First-principles data

OH on Mo(110) at an initial Cp coverage of 2.3 nm⁻², 1.75 nm² surface supercell by RPBE//rev-vdW-DF2 (remark: the same calculation in rev-vdW-DF2 missed its lab check on clean surfaces; the clean surface's cell may differ in width) -> change in adsorption energy from the clean surface (positive if weaker) 0.28 eV
NH2 adsorbed on Ru(0001) precovered with 0.6 cymene per nm², 1.59 nm² cell, cymene: p-cymene by rev-vdW-DF2 (remark: this method missed its lab check on clean surfaces; the clean surface's cell may differ in width) -> change in adsorption energy from the clean surface (positive if weaker) 0.07 eV
O adatom on Rh(111) precovered with 7.6 O atoms per nm², 1.57 nm² surface supercell by r²SCAN+rVV10//rev-vdW-DF2 (remark: the same calculation in rev-vdW-DF2 missed its lab check on clean surfaces; the search may have missed a lower arrangement of the layer; the slab's lower magnetic state isn't used; the clean surface's cell may differ in width) -> change in adsorption energy from the clean surface (positive if weaker) 0.82 eV
H_ad on acac/Ir(111) with an acac areal density of 1.9 nm⁻², 1.61 nm² cell, acac: acetylacetonate by r²SCAN+rVV10//rev-vdW-DF2 (remark: the same calculation in rev-vdW-DF2 missed its lab check on clean surfaces; the clean surface's cell may differ in width) -> change in adsorption energy from the clean surface (positive if weaker) 0.04 eV